With ωB97M-V/SMD//B3LYP-D4 with 12 explicit outer waters, we obtain for the aqueous half-reaction [RuO3(OH)(H2O)] + e⁻ ⇌ [RuO3(OH)(H2O)]⁻ (remark: the method's mean absolute error on like measurements is 0.19 V; spin-contaminated) a standard reduction potential E° versus the standard hydrogen electrode of 1.55 V.

With ωB97M-V/SMD//B3LYP-D4 with no outer waters and a literature proton hydration energy, we obtain for the aqueous half-reaction [MoO2Cl2(OH)(H2O)]⁻ + e⁻ ⇌ [MoO2Cl2(OH)]²⁻ + H2O (remark: this method missed its lab check; the method's mean absolute error on like measurements is 0.49 V) a standard reduction potential E° versus the standard hydrogen electrode of -0.08 V.

Calculations on the aqueous half-reaction [AsO2(OH)2]⁻ + 2 H⁺ + 2 e⁻ ⇌ [AsO(OH)2]⁻ + H2O with ωB97M-V/SMD//B3LYP-D4 with 12 explicit outer waters plus a DLPNO-CCSD(T) correction found without them (remark: the method's mean absolute error on like measurements is 0.09 V) yield a standard reduction potential E° versus the standard hydrogen electrode of 0.30 V.

With PBE0-D3(BJ)/SMD//B3LYP-D4 with 12 explicit outer waters, we obtain for the aqueous half-reaction [Co(OH)2(H2O)4]⁺ + e⁻ ⇌ [Co(OH)2(H2O)4] (remark: the method's mean absolute error on like measurements is 0.19 V) a standard reduction potential E° versus the standard hydrogen electrode of 1.45 V.

Calculations on the aqueous half-reaction [Co(C2H8N2)(H2O)4]³⁺ + e⁻ ⇌ [Co(C2H8N2)(H2O)4]²⁺ (ligand, in any protonation state: ethylenediamine) with ωB97M-V/SMD//B3LYP-D4 with 12 explicit outer waters (remark: the method's mean absolute error on like measurements is 0.19 V) yield a standard reduction potential E° versus the standard hydrogen electrode of 1.16 V.

With ωB97M-V/SMD//B3LYP-D4 with 12 explicit outer waters, we obtain for the aqueous half-reaction [Ru(OH)4(H2O)2] + e⁻ ⇌ [Ru(OH)4(H2O)2]⁻ (remark: the method's mean absolute error on like measurements is 0.19 V) a standard reduction potential E° versus the standard hydrogen electrode of 0.35 V.

Calculations on the aqueous half-reaction [TiCl(H2O)5]³⁺ + e⁻ ⇌ [TiCl(H2O)5]²⁺ with PBE0-D3(BJ)/SMD//B3LYP-D4 with 12 explicit outer waters (remark: the method's mean absolute error on like measurements is 0.19 V) yield a standard reduction potential E° versus the standard hydrogen electrode of 0.58 V.

With ωB97M-V/SMD//B3LYP-D4 with no outer waters and a literature proton hydration energy, we obtain for the aqueous half-reaction [Cu(C2H4NO2)2(H2O)] + e⁻ ⇌ [Cu(C2H4NO2)2]⁻ + H2O (ligand, in any protonation state: glycinate) (remark: this method missed its lab check; the method's mean absolute error on like measurements is 0.49 V) a standard reduction potential E° versus the standard hydrogen electrode of -0.22 V.

Calculations on the aqueous half-reaction [MoCl3(OH)(H2O)2] + e⁻ ⇌ [MoCl3(OH)(H2O)2]⁻ with ωB97M-V/SMD//B3LYP-D4 with no outer waters and a literature proton hydration energy (remark: this method missed its lab check; the method's mean absolute error on like measurements is 0.49 V) yield a standard reduction potential E° versus the standard hydrogen electrode of 0.29 V.

With ωB97M-V/SMD//B3LYP-D4 with 12 explicit outer waters, we obtain for the aqueous half-reaction [PtCl3(OH)(H2O)2] + 2 e⁻ ⇌ [PtCl3(OH)]²⁻ + 2 H2O (remark: the method's mean absolute error on like measurements is 0.19 V) a standard reduction potential E° versus the standard hydrogen electrode of 0.83 V.

Calculations on the aqueous half-reaction [IrCl3(H2O)3]⁺ + e⁻ ⇌ [IrCl3(H2O)3] with LC-ωPBE-D3(BJ)/SMD//B3LYP-D4 with no outer waters and a literature proton hydration energy (remark: the same calculation in ωB97M-V/SMD missed its lab check; the method's mean absolute error on like measurements is 0.44 V) yield a standard reduction potential E° versus the standard hydrogen electrode of 1.91 V.

Calculations on the aqueous half-reaction [MoO2F(OH)(H2O)2] + e⁻ ⇌ [MoOF(OH)3]⁻ + H2O with LC-ωPBE-D3(BJ)/SMD//B3LYP-D4 with no outer waters and a literature proton hydration energy (remark: the same calculation in ωB97M-V/SMD missed its lab check; the method's mean absolute error on like measurements is 0.44 V) yield a standard reduction potential E° versus the standard hydrogen electrode of 0.22 V.

With ωB97M-V/SMD//B3LYP-D4 with no outer waters and a literature proton hydration energy, we obtain for the aqueous half-reaction [Ru(NH2OH)(H2O)5]³⁺ + e⁻ ⇌ [Ru(NH2OH)(H2O)5]²⁺ (ligand, in any protonation state: hydroxylamine) (remark: this method missed its lab check; the method's mean absolute error on like measurements is 0.49 V) a standard reduction potential E° versus the standard hydrogen electrode of 1.08 V.

Calculations on the aqueous half-reaction [TiO(OH)3]⁻ + H2O + H⁺ + e⁻ ⇌ [Ti(OH)4(H2O)]⁻ with r2SCAN-D4/SMD//B3LYP-D4 with no outer waters (remark: the same calculation in ωB97M-V/SMD missed its lab check; the method's mean absolute error on like measurements is 0.26 V) yield a standard reduction potential E° versus the standard hydrogen electrode of -1.35 V.

Calculations on the aqueous half-reaction [MoO2Cl2(OH)(H2O)]⁻ + H⁺ + e⁻ ⇌ [MoOCl2(OH)2(H2O)]⁻ with r2SCAN-D4/SMD//B3LYP-D4 with no outer waters (remark: the same calculation in ωB97M-V/SMD missed its lab check; the method's mean absolute error on like measurements is 0.26 V) yield a standard reduction potential E° versus the standard hydrogen electrode of 0.03 V.

Calculations on the aqueous half-reaction [Mn(OH)3(H2O)3] + H⁺ + e⁻ ⇌ [Mn(OH)2(H2O)4] with ωB97M-V/SMD//B3LYP-D4 with 12 explicit outer waters (remark: the method's mean absolute error on like measurements is 0.19 V) yield a standard reduction potential E° versus the standard hydrogen electrode of 0.87 V.